InTe [Pm-3m] by GGA-PBEsol → ρ 7.422 g/cm^3, ⟨dNN⟩ 3.278 Å, unit-cell parameter a 3.785 Å, shortest In nearest-neighbor distance 3.278 Å; vs lab value: InTe (I4/mcm): density = 6.29 g/cm³ (298 K)
AsAuSr [P63/mmc], (10-10) biaxial strain, ε∥ = +3%, ε⊥ = 0 by PET-OMat-S (machine-learned potential) → frequency of the lowest Γ-point optical mode (negative values denote imaginary frequencies) 39.95 cm-1